Q: What does r2SCAN-D4/SMD//B3LYP-D4 give for the hydrolysis of the Si-H bond of SiH(GeH3)2-H (SiGe cluster model) in water (3 further explicit waters, in pure water, direct path with no adduct) (remark: this method missed its lab check)?
A: The Gibbs energy of activation at 25 °C taken as the largest increase from the reactants or any preceding minimum is 115.0 kJ/mol and the log10(k_Eyring/s⁻¹) per bond at 25 °C in pure water is -7.3.

Task: estimate the r2SCAN-D4/SMD//B3LYP-D4 result for the aqueous cleavage of the Zr-O bond of Zr(OH)2F-OZr(OH)3 (a cluster model of ZrO2) by HF2⁻ (3 further explicit waters, etchant at 1 mol/L, a path on which the metal first binds the new group) (remark: this method missed its lab check; the metal has fewer neighbors than in many solids, so may react far more easily than its film; the metal may hold too few waters; ωB97M-V's barriers on metals are below measured ones; forms with a further bridge, which can be much lower, were left out).
Answer: Gibbs energy of activation at 25 °C taken as the largest increase from the reactants or any preceding minimum 52.7 kJ/mol and base-10 logarithm of the per-bond Eyring rate in s⁻¹ at 25 °C and an etchant concentration of 1 mol L⁻¹ 3.6

Q: What does ωB97M-V/C-PCM//B3LYP-D4 give for the aqueous oxidation of the Ge-H bond of Ge(SiH3)F2-H (a cluster model of SiGe) by peracetic acid (3 further explicit waters, etchant at 1 mol/L, an alternative to the lowest path found, multistep oxidation) (remark: this method missed its lab check; rough, as a constrained structure stands in for a saddle; probably too high, as this functional overestimates saddles with a long O-O bond; ωB97M-V's barriers for Ge and SiGe are far above those from measured etch rates)?
A: The Gibbs energy of activation at 25 °C taken as the largest increase from the reactants or any preceding minimum is 139.3 kJ/mol.

Task: estimate the PBE0-D3(BJ)/SMD//B3LYP-D4 result for the aqueous cleavage of the B-N bond of B(OH)2-NHBH2 (a cluster model of boron nitride) by OH⁻ (3 further explicit waters, etchant at 1 mol/L, associative path) (remark: this method missed its lab check).
Answer: Gibbs energy of activation at 25 °C taken as the largest increase from the reactants or any preceding minimum 76.0 kJ/mol and base-10 logarithm of the per-bond Eyring rate in s⁻¹ at 25 °C and an etchant concentration of 1 mol L⁻¹ -0.5

Q: What does ωB97M-V/C-PCM//B3LYP-D4 give for hydrolysis of the Si–N bond in the silicon nitride cluster model Si(OH)3-NH2 by water in aqueous solution (no further explicit waters, etchant at 1 mol/L, associative path) (remark: this method missed its lab check; ωB97M-V's Si-N barriers are far below those from measured etch rates)?
A: The Gibbs energy of activation at 25 °C taken as the largest increase from the reactants or any preceding minimum is 97.6 kJ/mol and the log10(k_Eyring/s⁻¹) per bond at 25 °C in pure water is -4.3.

Q: What does LC-ωPBE-D3(BJ)/SMD//B3LYP-D4 give for the aqueous cleavage of the Si-O bond of SiF2-O in the ring SiF2O(SiH2O)3 (a cluster model of SiO2) by F⁻ (3 further explicit waters, etchant at 1 mol/L, associative path) (remark: this method missed its lab check)?
A: The Gibbs energy of activation at 25 °C taken as the largest increase from the reactants or any preceding minimum is 46.0 kJ/mol and the base-10 logarithm of the per-bond Eyring rate in s⁻¹ at 25 °C and an etchant concentration of 1 mol L⁻¹ is 4.7.

Task: estimate the PBE0-D3(BJ)/SMD//B3LYP-D4 result for hydrolysis of the Si–N bond in the silicon nitride cluster model Si(NHSiH3)(NH2)2-NH2 by water in aqueous solution (3 further explicit waters, in pure water, associative path) (remark: this method missed its lab check; ωB97M-V's Si-N barriers are far below those from measured etch rates).
Answer: Gibbs energy of activation at 25 °C taken as the largest increase from the reactants or any preceding minimum 72.5 kJ/mol and log10(k_Eyring/s⁻¹) per bond at 25 °C in pure water 0.1

Q: What does LC-ωPBE-D3(BJ)/SMD//B3LYP-D4 give for Ge–Si oxidation by H2O2(aq) in SiGe modeled as the Ge(GeH3)2(OH)-SiH3 cluster (3 further explicit waters, etchant at 1 mol/L, multistep oxidation) (remark: this method missed its lab check; ωB97M-V's barriers for Ge and SiGe are far above those from measured etch rates)?
A: The Gibbs energy of activation at 25 °C taken as the largest increase from the reactants or any preceding minimum is 125.6 kJ/mol and the base-10 logarithm of the per-bond Eyring rate in s⁻¹ at 25 °C and an etchant concentration of 1 mol L⁻¹ is -9.2.